| compound | case | functional | remark | surface energy σ [J/m^2] |
|---|---|---|---|---|
| vacancy-ordered double perovskite cesium hexachlorotellurate | (111) surface, t_film = 12.0 Å | DFT-LDA | doubtful: it includes the strain energy of another functional's geometry | 0.1 |